Simulation summary

Q: What does PBEsol give for La on Ti's site in a stack of monoclinic HfO<sub>2</sub>(010) between TiN(001) electrodes with 3.7 more O per nm² (electrode plane in contact with the oxide, interface 1, first shell of 5 N + 1 O, defect coverage 9.4×10¹³ cm⁻²) (remark: one site in one model)?
A: The Bader charge of the La atom is 1.81 e.

Q: What does r²SCAN give for La replacing Zr in monoclinic O<sub>2</sub>Zr?
A: The QTAIM charge of the La atom with the defect in the +1 charge state is 2.13 e and the QTAIM charge of the La atom with the defect in the -1 charge state is 2.13 e.

Task: estimate the LAK result for La on Mo's site in a stack of amorphous SiO2 between Mo(110) electrodes with 1.8 more O per nm² (1.6 Å from the electrode's outer plane at interface 1, at a site bonded to 6 Mo + 2 O, 8.9×10¹³ per cm²) (remark: one site in one model; the defect moves or rebonds away from this site).
Answer: Bader charge of the La atom 1.79 e

Q: What does r²SCAN+rVV10 give for a top La atom (originally bonded to 9 F) carrying 2 I (the surface has 2 F fewer) on LaF<sub>3</sub>(0001) (periodic surface cell, 1.33 nm² in area)?
A: The Bader charge of the La atom is 2.31 e, the total Bader charge of the ligands is -1.34 e, the outward displacement Δz of the lanthanum atom is 0.02 Å, the minimum bond length of the La atom to the surface is 2.40 Å and the no. of La-surface bonds left is 8.

Q: What does r²SCAN give for La replacing Sn in rutile O<sub>2</sub>Sn [P4<sub>2</sub>/mnm, no. 136]?
A: The QTAIM charge of the La atom with the defect in the -1 charge state is 2.17 e.

Task: estimate the r²SCAN result for La replacing Al in zinc blende AlAs [F-43m, no. 216].
Answer: QTAIM charge of the La atom with the defect in the 0 charge state 1.59 e

Q: What does r²SCAN give for La replacing Y in Al<sub>3</sub>N<sub>4</sub>Y [Cm, no. 8] (alloy with ordered site occupancies)?
A: The QTAIM charge of the La atom with the defect in the 0 charge state is 1.75 e.